Computed values

According to rev-vdW-DF2//r2SCAN+rVV10, the reaction Ru(tmm)(CO)3 → Ru(tmm)(CO)2* + CO (Ru(tmm)(CO)3 = tricarbonyl(trimethylenemethane)ruthenium) at a full inhibitor layer of acetic acid (bound by AcOH + OH* → C2H3O2* + H2O; 4.1 per nm²), less one molecule per cell, on native oxide of molybdenum, modeled as amorphous MoO3 with 4.1 OH per nm² (supercell area of 1.46 nm²) (remark: not checked against measurements; a structure isn't fully relaxed; from a constrained structure, not a true saddle; one patch of a glass that a learned potential made; the reference layer relaxed to a lower form) has an inhibitor-induced shift in transition-state energy (inhibited minus uninhibited surface, each at its best site) of 0.41 eV.
According to r2SCAN+rVV10, the reaction O-H* + Ru(EtCp)(dmpd) → O-Ru(EtCp)* + Hdmpd (Ru(EtCp)(dmpd) = (2,4-dimethylpentadienyl)(ethylcyclopentadienyl)ruthenium) at a full inhibitor layer of acetic acid (bound by AcOH + OH* → C2H3O2* + H2O; 0.7 per nm²) on methylated amorphous SiO2 with 2.8 Si-CH3/nm² and 1.4 OH/nm² (model of SiOCH) (supercell area of 1.45 nm²) (remark: not checked against measurements; one patch of a glass that a learned potential made; the slab may have a lower form; the top may be a constrained point on the way into the layer) has an inhibitor-induced shift in transition-state energy (inhibited minus uninhibited surface, each at its best site) of 0.42 eV.